First-principles data

A (11-20)-oriented surface of wurtzite ZnS in P63mc (5.7-Å-thick slab) was studied in DFT-PBEsol, where its surface energy per unit area equals 0.52 J/m2.
Within DFT (LDA), the (11-20) surface of In2PAs in R3m (6.3 Å film) (remark: doubtful: it includes the strain energy of another functional's geometry) is found to have a surface energy per unit area of 0.77 J/m2.
A (11-20)-oriented surface of Ta2CAl in R-3m (6.2-Å-thick slab) was studied in MS2 (remark: doubtful: it includes the strain energy of another functional's geometry), where its surface energy per unit area equals 2.78 J/m2.
Within MACE-MPA-0 (machine-learned potential), a (11-20)-oriented surface of Al2PSb in R3m (10.3-Å-thick slab) is found to have a surface energy per unit area of 0.51 J/m2.
A (11-20)-oriented surface of Ti3HfCN3 in R3m (4.6-Å-thick slab) was studied in PET-OMat-S (machine-learned potential), where its surface energy per unit area equals 2.93 J/m2.
A (110)-oriented surface of InAlN2 in I-42d (8.3-Å-thick slab) was studied in DFT (LDA) (remark: doubtful: it includes the strain energy of another functional's geometry), where its surface energy per unit area equals 2.08 J/m2.
A (010)-oriented surface of YNiC2 in Amm2 (9.0-Å-thick slab) was studied in MACE-MPA-0 (machine-learned potential), where its surface energy per unit area equals 2.12 J/m2.
Within PET-OMat-S (machine-learned potential), the (10-10) surface of L11 CoPt in R-3m (5.4 Å film) is found to have a surface energy per unit area of 2.13 J/m2.
Within DFT-PBE, a (010)-oriented surface of Ba2Sn in Pnma (5.7-Å-thick slab) is found to have a surface energy per unit area of 0.34 J/m2.
Within PET-OMat-S (machine-learned potential), the (111) surface of Ir2P in Fm-3m (16.1 Å film) is found to have a surface energy per unit area of 1.92 J/m2.
Within PET-MAD-S 1.6 (machine-learned potential), the (100) surface of TaGa3 in I4/mmm (7.7 Å film) is found to have a surface energy per unit area of 1.65 J/m2.
Within DFT-PBEsol, the (100) surface of ZrO2 in Pca21 (10.5 Å film) (remark: doubtful: the cells may differ in a second way, such as a distortion that only some of them made, so their differences needn't come from the stated change) is found to have a surface energy per unit area of 1.41 J/m2. As measured, ZrO2 (monoclinic, P21/c) has a mean surface energy of 3.4 J/m² (surface enthalpy, anhydrous surface, averaged over facets, calorimetry on nanoparticles).
A (001)-oriented surface of Mo2Fe in Fmmm (19.3-Å-thick slab) was studied in EAM (force field), where its surface energy per unit area equals 2.41 J/m2.
A (0001)-oriented surface of Li2AgP in P63/mmc (3.8-Å-thick slab) was studied in DFT-r2SCAN (remark: doubtful: it includes the strain energy of another functional's geometry), where its surface energy per unit area equals 0.52 J/m2.
A (100)-oriented surface of Mo2Ga5 in P4/mbm (9.1-Å-thick slab) was studied in PET-OMat-S (machine-learned potential), where its surface energy per unit area equals 1.32 J/m2.
A (11-20)-oriented surface of Ga2PAs in P3m1 (9.8-Å-thick slab) was studied in PET-OMAD-S (machine-learned potential), where its surface energy per unit area equals 0.67 J/m2.
A (110)-oriented surface of B2 CoAl (6.0-Å-thick slab) was studied in DFT-PBE, where its surface energy per unit area equals 2.18 J/m2.
A (0001)-oriented surface of sapphire (Al2O3) (4.4-Å-thick slab) was studied in PBEsol+D3(BJ) (remark: doubtful: it includes the strain energy of another functional's geometry), where its surface energy per unit area equals 2.22 J/m2. As measured, Al2O3 (R-3c) has a mean surface energy of 1 J/m² (from equilibrium with liquid nickel, sessile drop).
The (110) surface of BeSnP2 in I-42d (5.7 Å film) was studied in DFT-PBE (remark: doubtful: it includes the strain energy of another functional's geometry), where its surface energy per unit area equals 0.98 J/m2.
A (10-10)-oriented surface of WN in P63mc (5.0-Å-thick slab) was studied in DFT (LDA), where its surface energy per unit area equals 1.57 J/m2.
Within SevenNet-0 (machine-learned potential), a (100)-oriented surface of YInN2 in P4/nmm (5.2-Å-thick slab) is found to have a surface energy per unit area of 1.83 J/m2.
A (110)-oriented surface of MoGeSi in I4mm (4.6-Å-thick slab) was studied in PET-OMat-S (machine-learned potential), where its surface energy per unit area equals 1.66 J/m2.
The (0001) surface of omega-Zr in P6/mmm (11.4 Å film) was studied in SevenNet-0 (machine-learned potential), where its surface energy per unit area equals 1.57 J/m2. Measurements on Zr (α (hcp), P63/mmc) find a mean surface energy of 1.9 J/m².
A (111)-oriented surface of vacancy-ordered double perovskite Cs2MoCl6 (18.4-Å-thick slab) was studied in MACE-MPA-0 (machine-learned potential), where its surface energy per unit area equals 0.05 J/m2.
A (0001)-oriented surface of ilmenite CdSnO3 in R-3 (5.0-Å-thick slab) was studied in DFT-PBE (remark: doubtful: it includes the strain energy of another functional's geometry), where its surface energy per unit area equals 0.49 J/m2.
A (110)-oriented surface of HfPtSi in F-43m (10.8-Å-thick slab) was studied in DFT-PBE, where its surface energy per unit area equals 2.06 J/m2.
A (100)-oriented surface of NbMo in Cmmm (6.5-Å-thick slab) was studied in DFT-PBEsol (remark: doubtful: it includes the strain energy of another functional's geometry), where its surface energy per unit area equals 3.45 J/m2.
Within DFT (LDA), the (001) surface of Fe2As in P4/nmm (5.8 Å film) (remark: doubtful: it includes the strain energy of another functional's geometry) is found to have a surface energy per unit area of 1.51 J/m2.
The (0001) surface of ScCd3 in P63/mmc (9.6 Å film) was studied in optB86b-vdW (remark: doubtful: it includes the strain energy of another functional's geometry), where its surface energy per unit area equals 1.02 J/m2.
The (11-20) surface of CuPt-ordered GaAlAs2 in R3m (4.0 Å film) was studied in DFT-PBEsol, where its surface energy per unit area equals 0.62 J/m2.
A (11-20)-oriented surface of hexagonal close-packed Lu (10.4-Å-thick slab) was studied in WC (remark: doubtful: it includes the strain energy of another functional's geometry), where its surface energy per unit area equals 1.26 J/m2.
A (11-20)-oriented surface of InGaN2 in R3m (8.5-Å-thick slab) was studied in DFT-PBE, where its surface energy per unit area equals 1.24 J/m2.